{"formula": "(100)-oriented silicon (2×1 surface, 1 NH₂ + 1 H on each dimer, all NH₂ on one side of the dimer row)", "case": "etch step (*Si)2(*SiH)Si(NH2) + HBr(g) → (*Si)(*SiH)SiBr(NH2) + *SiH (HBr breaking the Si-Si back bond), 1.18 nm² cell", "xc": "r²SCAN+rVV10", "remark": "a proton is already shared or passed in the adsorbed state", "ZPE correction to E_ads (before reaction) [eV]": 0.16}